First-principles data

formula; case; functional; remark; Arrhenius parameter Ea for the rate constant from the adsorbed state at 250 °C [eV]; log10 of the surface reaction rate constant relative to the adsorbed state, k in s⁻¹, T = 250 °C; log10(k_rev/s⁻¹) at 250 °C; log10 of the reactive sticking probability at 250 °C
Ru (0001), bare; "reaction Ru(chd)(CO)3 → Ru(chd)(CO)3* (between the inhibitors; Ru(chd)(CO)3 = tricarbonyl(1,3-cyclohexadiene)ruthenium) at a full inhibitor layer of pyridine (bound by pyridine → pyridine*; 2.5 per nm²), 1.57 nm² slab cell, gas phase at 10 Pa"; transition-state theory on rev-vdW-DF2//r2SCAN+rVV10; "not checked against measurements; from a constrained structure, not a true saddle; the inhibitors move aside, over an unknown barrier; the top may be a constrained point on the way into the layer; with estimated vibrations"; 1.28; -1.7; -14.7; -15.4